DFT results

Formula & Space group & System & Theory & Remark & ΔE$_{f}$ [eV/atom] & experiment \\
\hline
CuInAg & I4mm & - & rev-vdW-DF2 & - & 0.05 & - \\
tetragonal HgZn$_{4}$Te$_{5}$ (mercury zinc telluride) & #82 & - & vdW-DF-cx & doubtful: it includes the strain energy of another functional's geometry & -0.32 & - \\
monoclinic Co-Rh compound CoRh & #12 & - & MACE-MPA-0 (machine-learned potential) & - & 0.06 & - \\
Mn3Ru4AgO12 & Im-3 & - & PBE+U & - & -1.50 & - \\
monoclinic ZrTiSi$_{4}$ (zirconium titanium silicide) & #12 & - & LAK & doubtful: it includes the strain energy of another functional's geometry & -0.44 & - \\
rhombohedral LiAlO$_{2}$ (lithium aluminum oxide) & #166 & - & SevenNet-0 (machine-learned potential) & - & -2.55 & LiAlO2 (γ, P41212): formation enthalpy -1188.7 kJ/mol (298.15 K, solution calorimetry) \\
cubic PdSb (palladium antimonide) & #225 & - & LAK & - & -0.14 & - \\
rhombohedral B$_{6}$N$_{5}$Sb & #155 & - & rVV10 & - & -0.33 & - \\
orthorhombic Nb$_{2}$Mo$_{2}$Ge$_{3}$Si$_{5}$ & #38 & - & DFT (PBEsol) & - & -0.45 & - \\
rhombohedral PtCo$_{3}$SnS$_{2}$ (platinum cobalt tin sulfide) & #166 & - & DFT (PBEsol) & - & -0.15 & - \\
hexagonal InGaSe$_{2}$ (indium gallium selenide) & #186 & - & DFT-LDA & - & -0.50 & - \\
orthorhombic As$_{2}$O$_{5}$ & #43 & - & MACE-MPA-0 (machine-learned potential) & - & -1.14 & As2O5 (P212121): formation enthalpy -924.9 kJ/mol \\
orthorhombic Pd-In-Al compound Pd$_{2}$InAl$_{3}$ & #42 & - & PET-OMat-S (machine-learned potential) & - & -0.46 & - \\
orthorhombic InAlPSb & #25 & - & DFT (PBE) & - & -0.21 & - \\
tetragonal HfTiS$_{4}$ (hafnium titanium sulfide) & #115 & - & r2SCAN meta-GGA & - & -1.33 & - \\
trigonal Hf$_{2}$Zr$_{3}$VN$_{6}$ (hafnium zirconium vanadium nitride) & #156 & - & DFT (PBE) & - & -1.52 & - \\
tetragonal TiVO$_{4}$ (titanium vanadium oxide) & #119 & F$_{222}$ starting geometry & DFT (PBE) & - & -2.68 & - \\
monoclinic Cd$_{2}$Hg$_{2}$STe$_{3}$ & #6 & - & r2SCAN meta-GGA & doubtful: it includes the strain energy of another functional's geometry & -0.39 & - \\
tetragonal Fe-Rh-Co-Al compound Fe$_{2}$RhCoAl$_{4}$ & #123 & - & SevenNet-l3i5 (machine-learned potential) & - & -0.64 & - \\
tetragonal InHgS (indium mercury sulfide) & #123 & - & DFT-LDA & - & 0.06 & - \\
tetragonal BiAsSe$_{4}$ & #88 & - & DFT (PBEsol) & - & 0.03 & - \\
cubic Fe-Sn compound Fe$_{3}$Sn & #225 & - & MACE-MPA-0 (machine-learned potential) & - & 0.09 & - \\
monoclinic Zr$_{3}$S$_{2}$Se$_{2}$Te$_{2}$ & #12 & - & DFT-LDA & - & -1.31 & - \\
monoclinic AlGa$_{3}$N$_{2}$AsP & #8 & - & r2SCAN meta-GGA & - & -0.47 & - \\
CoNiC4 & R-3m & - & DFT-LDA & doubtful: it includes the strain energy of another functional's geometry & 1.70 & - \\
Pt3NiGe2Si2 & Pm & - & SevenNet-0 (machine-learned potential) & - & -0.57 & - \\
triclinic La$_{4}$MnFe$_{3}$O$_{12}$ (lanthanum manganese iron oxide) & #2 & - & PBE+U & - & -2.90 & - \\
rock-salt SrS & #225 & - & DFT (PBE) & - & -2.16 & formation enthalpy -452.7 kJ/mol (cubic, 298 K) \\
rhombohedral InGaAs$_{2}$ (indium gallium arsenide) & #166 & - & r2SCAN meta-GGA & - & -0.09 & - \\
WMo2ReS8 & P3m1 & - & r2SCAN meta-GGA & doubtful: it includes the strain energy of another functional's geometry & -0.79 & - \\
monoclinic Ge$_{2}$BiSb$_{3}$Te$_{8}$ & #8 & - & DFT (PBEsol) & - & -0.01 & - \\
GePb2C2 & R3m & - & PET-OMAD-S (machine-learned potential) & - & 0.88 & - \\